Crystal & Symmetry & System & Method & Remark & Surface energy [J/m²] & measured \\
\hline
Ba2Ni5Ge4 & No. 12 & (100) facet, 16.2 Å film & r²SCAN & doubtful: it includes the strain energy of another functional's geometry & 1.1 & - \\
Cd2HgS2Se & No. 156 & (11-20) facet, 8.6 Å film & WC & doubtful: it includes the strain energy of another functional's geometry & 0.3 & - \\
ScZnAlO4 & R3m & (11-20) surface, 8.0 Å film & GGA-PBEsol & - & 1.2 & - \\
monoclinic ZrO2 & No. 14 & (001) facet, 8.0 Å film & rigid-ion Morse (force field) & - & 2.5 & ZrO2 (monoclinic, P21/c): mean surface energy = 3.4 J/m² (surface enthalpy, anhydrous surface, averaged over facets, calorimetry on nanoparticles) \\
β-Ge3N4 & P63/m & (0001) surface, 7.7 Å film & GGA-PBEsol & - & 2.2 & - \\
wurtzite InN & P63mc & (10-10) surface, 9.2 Å film & GGA-PBEsol & - & 1.3 & - \\
ordered AlP0.5As0.5 & No. 160 & (11-20) facet, 5.9 Å film & PBE+D3 & doubtful: it includes the strain energy of another functional's geometry & 1.0 & - \\
C11b CuZr2 & - & (001) facet, 16.6 Å film & EAM (force field) & - & 1.3 & - \\
CoAg & No. 166 & (10-10) facet, 6.3 Å film & PET-OMat-S (machine-learned potential) & - & 1.0 & - \\
CSi2 & No. 156 & (11-20) facet, 6.4 Å film & Tersoff (force field) & - & 1.7 & - \\
NiCuSb2 & P-3m1 & (11-20) surface, 4.0 Å film & DFT-LDA & doubtful: it includes the strain energy of another functional's geometry & 0.9 & - \\
IrInBi & No. 216 & (110) facet, 4.6 Å film & GGA-PBEsol & doubtful: it includes the strain energy of another functional's geometry & 0.9 & - \\
TiTaAl6 & No. 12 & (010) facet, 3.8 Å film & MACE-MPA-0 (machine-learned potential) & - & 1.8 & - \\
B2 LuAu & No. 221 & (110) facet, 5.0 Å film & WC & doubtful: it includes the strain energy of another functional's geometry & 1.2 & - \\
RuFe2Ni & P4/mmm & (110) surface, 8.4 Å film & GGA-PBEsol & doubtful: it includes the strain energy of another functional's geometry & 2.6 & - \\
Fe2Ni & No. 139 & (110) facet, 3.5 Å film & GGA-PBEsol & - & 2.7 & - \\
ordered Ge0.5Si0.5O2 & No. 31 & (100) facet, 8.3 Å film & PBE+D3 & doubtful: it includes the strain energy of another functional's geometry & 2.2 & - \\
PtNiSi2 & No. 26 & (010) facet, 17.2 Å film & DFT-LDA & - & 2.4 & - \\
In5Sb4Bi & No. 44 & (100) facet, 7.0 Å film & GGA-PBEsol & - & 0.4 & - \\
hcp Zr & - & (11-20) facet, 4.8 Å film & GGA-PBE & - & 1.6 & Zr (α (hcp), P63/mmc): mean surface energy = 1.9 J/m² \\
fcc Co & - & (001) facet, 8.7 Å film & GGA-PBE & doubtful: it includes the strain energy of another functional's geometry & 2.5 & Co (Fm-3m): mean surface energy = 2.282 J/m² (high temperature, near melting point) \\
Fe3PtNi2 & No. 12 & (100) facet, 11.5 Å film & EAM (force field) & - & 2.1 & - \\
MnCoNi2B2 & No. 42 & (110) facet, 5.4 Å film & MACE-MPA-0 (machine-learned potential) & - & 2.6 & - \\
ZrNb & No. 11 & (001) facet, 5.7 Å film & GGA-PBEsol & - & 1.9 & - \\